Calculated properties

According to HSE06, the ordered Sn0.8Ge0.2Te(100) surface [I4, no. 79] (4.9 Å thick) has a mean NN distance of 2.819 Å, a z_max − z_min of the slab's atomic positions of 3.883 Å and a separation of the closest pair of atoms of 2.462 Å.

At the GGA-PBEsol level, SbAs2Se6 [C2/c, no. 15] shows a lowest optical-branch frequency at the BZ center (negative for an imaginary mode) of 39.57 cm⁻¹.

At the MS1 level, N substituting for S (site 3 of 3) in TeS [P1] (1 in 12) (remark: doubtful) shows a total spin moment per cell of 0.964 μ_B.

According to r²SCAN, ScIrCoIn intermetallic [F-43m, no. 216] has a calculated electronic band gap of 0.00 eV.